compound & space group & functional & bulk modulus B$_{0}$ [GPa] \\
\hline
Zr3Ni3Sb4 & I-43d & r2SCAN+rVV10 & 133 \\
Cu$_{7}$La$_{6}$Sb$_{8}$ & #146 & DFT (r2SCAN) & 73 \\
BePd$_{2}$ & #139 & DFT (r2SCAN) & 183 \\
Mg2VS3 & P-3m1 & r2SCAN+rVV10 & 88 \\
Ta$_{2}$YLa$_{2}$LiO$_{8}$F$_{4}$ & #13 & DFT (r2SCAN) & 105 \\
Pd$_{2}$RhCa$_{3}$Sr$_{3}$ & #62 & DFT (r2SCAN) & 36 \\
SnGeSe$_{2}$ & #160 & r2SCAN+rVV10 & 38 \\
ScBi$_{16}$GdAs$_{6}$Te$_{18}$ & #1 & r2SCAN+rVV10 & 33 \\
ScSeBr & #59 & r2SCAN+rVV10 & 29 \\
BaMn2As2 & I4/mmm & r2SCAN+rVV10 & 53 \\
SnIn$_{2}$Ni$_{3}$ & #51 & DFT (r2SCAN) & 121 \\
Ni$_{3}$LiO$_{6}$ & #12 & DFT (r2SCAN) & 82 \\
ZnMg$_{2}$N$_{2}$ & #139 & DFT (r2SCAN) & 92 \\
SnGaNi & #129 & DFT (r2SCAN) & 101 \\
Al$_{9}$Ir$_{3}$Sc$_{2}$ & #63 & DFT (r2SCAN) & 145 \\
Al$_{31}$ZnAs$_{31}$Po & #160 & DFT (PBEsol) & 71 \\
1T-TiSeS & #156 & r2SCAN+rVV10 & 39 \\
Zr5Ge3Te & P21/c & DFT (r2SCAN) & 119 \\
Al$_{3}$ScC$_{3}$ & #194 & DFT (r2SCAN) & 177 \\
Tc$_{2}$Zr$_{2}$C$_{3}$ & #12 & DFT (r2SCAN) & 231 \\
SnTiCu$_{2}$RbCsO$_{6}$ & #11 & r2SCAN+rVV10 & 33 \\
RbC$_{9}$ & #194 & DFT (r2SCAN) & 101 \\
CaRh3As2 & C2/m & DFT (r2SCAN) & 149 \\
MgRu8Zn & P2/m & DFT (r2SCAN) & 221 \\